Calculated properties

r2SCAN predicts that F₈SnZn₃ in Cm, No. 8 has a ΔH_f of -2.44 eV atom⁻¹. r2SCAN gives Ti4FeCu in P4/mmm a ΔH_f of -0.10 eV atom⁻¹.